DFT results

*CHCCHC → *CHCCC + *H on theta-CuAl₂(001) (Al-terminated) was studied in r²SCAN+rVV10//rev-vdW-DF2 (remark: not checked against measurements; the surface itself rearranges), where its ΔrE for separately adsorbed species equals 0.08 eV.

The reaction [CH3O]* + Ru(tmm)(CO)3 → [CH3O]Ru(tmm)(CO)2* + CO (Ru(tmm)(CO)3 = tricarbonyl(trimethylenemethane)ruthenium) at a full inhibitor layer of trimethoxy(propyl)silane (bound by Si(nPr)(OMe)3 → SiC5H13O2* + CH3O*; 1.7 per nm²) on bare TiN(100) surface (1.78 nm² cell) was studied in rev-vdW-DF2//r²SCAN+rVV10 (remark: not checked against measurements; the separated products may be too high), where its reaction energy from the separated reactants to the separated products equals 1.36 eV.

the elementary step CH₃C(CH)C(CH₂)CH₃* + O* → CH₃C(CH)C(CH)CH₃* + OH* on Ru(101̄1) was studied in r²SCAN+rVV10//rev-vdW-DF2 (remark: not checked against measurements), where its ΔrE for separately adsorbed species equals -0.05 eV.

Within r²SCAN+rVV10//rev-vdW-DF2, detachment of CH₃NC(CH₃)NCH₂ from the Ir adatom of Ir(CH₃NC(CH₃)NCH₂)* on Ir(111), with CH₃NC(CH₃)NCH₂ remaining on the surface (remark: this method puts whole depositions too far uphill) is found to have a ΔrE for separately adsorbed species of 0.13 eV.

Within RPBE//rev-vdW-DF2, the reaction SiHOH* → SiOH* + H* on Mo(111) (remark: not checked against measurements) is found to have a ΔrE for separately adsorbed species of -0.26 eV.

Within ωB97M-V//r²SCAN+rVV10, the reaction Ru(EtCp)(NC4H4) → RuC11H13N(H)* (in which the surface's O-H bond parts, with what it took from the surface in brackets; Ru(EtCp)(NC4H4) = (ethylcyclopentadienyl)(pyrrolyl)ruthenium) on a-Ta₂O₅ slab with 4.7 surface OH per nm² (1.27 nm² cell) (remark: not checked against measurements; one patch of a glass that a learned potential made; the path is probably at a poor site; the slab has a lower form) is found to have a ΔE_rxn (separated reactants → adsorbed products) of -1.76 eV.

The etch step (*Ge)2GeF2 → the surface without it + GeF2(g) (GeF2 leaving; once the site has reacted with 1 F2) on Si₀.₅Ge₀.₅(100)-(2×1) slab with every dimer atom bonded to a single F (1.22 nm² cell) was studied in RPBE//r²SCAN+rVV10 (remark: r2SCAN+rVV10 missed its lab check on desorption; one random arrangement of the alloy), where its ΔE_rxn (to separated products) equals 0.67 eV and its desorption energy (E_des) of the gas-phase product equals 0.05 eV.

PH₂* → PH* + H* on Ru/Si-terminated RuSi(110) with the CsCl structure was studied in optB88-vdW//rev-vdW-DF2 (remark: not checked against measurements), where its ΔrE for separately adsorbed species equals 0.32 eV.

The reaction Si-OH + H2O → Si-OH + H2O of one molecule with one Si-OH bond in a-SiO₂ (1 OH per 6 Si, Si₃₆O₇₅H₆ supercell) (mean over 3 typical bonds) was studied in r²SCAN on r²SCAN+rVV10 geometries (remark: the same calculation in r2SCAN+rVV10 missed its lab check on reaction energies; the glass is a bond-switching model; an exchange, so it measures only a rearrangement of the glass), where its reaction energy ΔE (from the isolated molecule and bare glass, byproduct released as gas, negative if favorable) equals 0.00 eV.

The reaction HfCp2Cl2 → Hf(C5H5)2Cl* + Cl* (HfCp2Cl2 = dichlorobis(cyclopentadienyl)hafnium) on clean Cu(111) (0.88 nm² cell) was studied in optB88-vdW//r²SCAN+rVV10 (remark: not checked against measurements), where its ΔE_rxn (separated reactants → adsorbed products) equals -0.48 eV.

The reaction [CH3O3S]* + Hf(NMe2)4 → NMe2* + [CH3O3S]Hf(NMe2)3 (Hf(NMe2)4 = tetrakis(dimethylamido)hafnium) at a full inhibitor layer of methanesulfonic acid (bound by MeSO3H + OH* → CH3SO3* + H2O; 3.4 per nm²), less one molecule per cell, on amorphous SiO2 with 4.1 OH per nm² (1.45 nm² cell) was studied in rev-vdW-DF2//r²SCAN+rVV10 (remark: not checked against measurements; one patch of a glass that a learned potential made; the slab has a lower form), where its ΔE_rxn (separated reactants → adsorbed products) equals -0.98 eV.

the elementary step SiHBr* → SiH* + Br* on Si-terminated MoSi₂(101̄1) (hexagonal phase) was studied in r²SCAN+rVV10//rev-vdW-DF2 (remark: not checked against measurements; the surface itself rearranges), where its ΔrE for separately adsorbed species equals -0.70 eV.

The etch step HCl(g) → Cl (on 1 Sn) + H (on 1 O) (HCl splitting its H-Cl bond, starting over Sn and O) on clean rutile-type SnO₂(110) (1.29 nm² cell) was studied in r²SCAN+rVV10 (remark: not checked against measurements; sensitive to the slab's thickness), where its energy of reaction (infinitely separated reactants to product) equals -2.48 eV.

Within r²SCAN+rVV10//rev-vdW-DF2, RhCl₃* → RhCl₂* + Cl* on Al/Rh-terminated RhAl(110) (remark: this method puts whole depositions too far uphill) is found to have a ΔrE for separately adsorbed species of -0.91 eV.

Within rev-vdW-DF2//r²SCAN+rVV10, the etch step Cl(g) → Cl (on its neighbour Si), with none of the surface's bonds parted (the first reaction of Cl• near the Si-Si back bond of (*Si)2SiCl2; once the site has reacted with 1 HCl) on Si(100)-(2×1), with one H on each dimer atom (1.18 nm² cell) (remark: not checked against measurements; a structure isn't fully relaxed; its electronic state is in doubt; without the halogen atom's spin-orbit coupling) is found to have a product energy with respect to the separated reactants of -1.61 eV.

Within rev-vdW-DF2, the dissociation step *AlH₂(CH₃) → *AlH₂ + *CH₃ on the (110) facet of NiAl terminated by both Al and Ni (remark: this method puts whole depositions too far uphill) is found to have a ΔrE for separately adsorbed species of 0.72 eV.

The reaction Ru(chd)(CO)3 → Ru(chd)(CO)2* + CO (Ru(chd)(CO)3 = tricarbonyl(1,3-cyclohexadiene)ruthenium) on a-Si₃N₄ with an areal density of 4.3 per nm² for NH₂ and 4.3 per nm² for NH (1.16 nm² cell) was studied in HSE06-D3(BJ)//r²SCAN+rVV10 (remark: not checked against measurements; its edge-sharing tetrahedra may be unusually reactive; one patch of a glass that a learned potential made; the slab has a lower form), where its ΔE_rxn (separated reactants → adsorbed products) equals 0.08 eV, its reaction energy from the separated reactants to the separated products equals 0.29 eV and its product desorption energy equals 0.21 eV.

Within r²SCAN+rVV10, the reaction Ti(NMe2)4 → Ti(NMe2)3* + NMe2* (Ti(NMe2)4 = tetrakis(dimethylamido)titanium) on bare Co(0001) (0.84 nm² cell) (remark: not checked against measurements) is found to have a ΔE_rxn (separated reactants → adsorbed products) of -2.21 eV.

the dissociation of Al(N(CH₃)₂)3I* into Al(N(CH₃)₂)2I* and N(CH₃)₂* on Al-terminated Al₃Ti(110) was studied in optB88-vdW//rev-vdW-DF2 (remark: this method puts whole depositions too far uphill), where its ΔrE for separately adsorbed species equals -0.95 eV.

Within RPBE//rev-vdW-DF2, the formation of MoO(NH)Cl₄* and H* from MoO(NH₂)Cl₄* on the Mo/N-terminated β-Mo₂N(001) slab (remark: this method puts whole depositions too far uphill) is found to have a ΔrE for separately adsorbed species of 0.23 eV.

Within optB88-vdW//rev-vdW-DF2, the SiH₃CH₃* → CH₃* + SiH₃* reaction on silicon-terminated PtSi(011) (axes b < a < c) (remark: not checked against measurements) is found to have a ΔrE for separately adsorbed species of -1.35 eV.

Within rev-vdW-DF2, CHC* → C2* + H* on the Ni/Si-terminated NiSi(010) surface (lattice parameters b < a < c) (remark: not checked against measurements; the surface itself rearranges) is found to have a ΔrE for separately adsorbed species of 0.37 eV.

The reaction GeH2* → GeH* + H* (decomposition of an adsorbed fragment; the group's H moves to a surface Ge atom that is two bonds from its site) bridging the two atoms of one dimer (Ge and Ge) on otherwise clean germanium (001)-(2×1) surface (2.56 nm² cell) was studied in HSE06-D3(BJ)//r²SCAN+rVV10 (remark: not checked against measurements), where its reaction energy, E(products) − E(reactants) equals -0.07 eV.

the surface reaction CH₃CCH₃* → CH₃CCH₂* + H* on the Al-terminated γ-TiAl(110) surface was studied in r²SCAN+rVV10//rev-vdW-DF2 (remark: not checked against measurements; the slab's lower magnetic state isn't used), where its ΔrE for separately adsorbed species equals -0.66 eV.

The reaction C6H11O* + H2O → C6H12O + OH* at a full inhibitor layer of 3-hexyne (bound by hexyne + H* → C6H11*; 3.0 per nm²) on hydroxylated monoclinic ZrO₂ (1̄11) surface with a bridging OH density of 4.5 nm⁻² (1.33 nm² cell) was studied in r²SCAN+rVV10 (remark: this method missed its lab check on layers' densities and losses), where its ΔE_rxn (separated reactants → adsorbed products) equals -0.23 eV, its reaction energy from the separated reactants to the separated products equals 0.74 eV, its ΔEr for non-interacting reactants going to non-interacting products, with the surface annealed equals 0.54 eV and its product desorption energy equals 0.97 eV.

the reaction Al(CH3CH(CH2)CH3)3Cl* → Al(CH3CH(CH2)CH3)3* + Cl* on Al/Co-terminated CoAl(110) was studied in r²SCAN+rVV10//rev-vdW-DF2 (remark: this method puts whole depositions too far uphill; the slab's lower magnetic state isn't used), where its ΔrE for separately adsorbed species equals -0.71 eV.

the reaction SiH3N(CH3)2* → N(CH3)2* + SiH3* on Si-terminated TiSi(210) (axes b < c < a) was studied in optB88-vdW//rev-vdW-DF2 (remark: not checked against measurements), where its ΔrE for separately adsorbed species equals 0.16 eV.

C2* → 2 C* on the Si-terminated NiSi₂(111) surface was studied in rev-vdW-DF2 (remark: not checked against measurements), where its ΔrE for separately adsorbed species equals 1.83 eV.

Within r²SCAN+rVV10, the etch step *RhBr2 + *Br → RhBr3(g) (the Rh is an adatom, and takes Br from the terrace) on Rh(111) with 4.0 Br/nm² on the terrace (0.99 nm² cell) (remark: not checked against measurements; r2SCAN+rVV10's magnetism here may be an artefact; the product is barely a minimum) is found to have a surface reaction energy before product desorption of 0.82 eV.

Within optB88-vdW//r²SCAN+rVV10, the reaction [C6H5S]* + MoO2Cl2 → Cl* + [C6H5S]MoO2Cl at a full inhibitor layer of benzenethiol (bound by PhSH + OH* → C6H5S* + H2O; 2.7 per nm²) on amorphous Al2O3 with 7.2 OH per nm² (1.11 nm² cell) (remark: not checked against measurements; one patch of a glass that a learned potential made; the slab has a lower form) is found to have a ΔE_rxn (separated reactants → adsorbed products) of -1.49 eV and a reaction energy from the separated reactants to the separated products of -0.07 eV.

the reaction Ta(N(CH3)2)4N* → Ta(N(CH3)2)4* + N* on N-terminated ε-TaN(10-11) was studied in RPBE//rev-vdW-DF2 (remark: this method puts whole depositions too far uphill), where its ΔrE for separately adsorbed species equals 0.26 eV.

Within r²SCAN on r²SCAN+rVV10 geometries, the reaction Si-N + H2O → Si-OH + H-N of one molecule with one Si-N bond in a-SiN:H with 20 at.% H (Si₄₄N₆₂H₂₆ model) (mean over 3 typical bonds) (remark: the same calculation in r2SCAN+rVV10 missed its lab check on reaction energies; the glass is a bond-switching model; many such bonds gave no path; at some sites the attacked bond doesn't fully break; at some sites it includes a lasting rearrangement of the glass) is found to have a product-state energy with the free molecule plus empty glass as the zero of energy (negative = more stable) of 1.44 eV.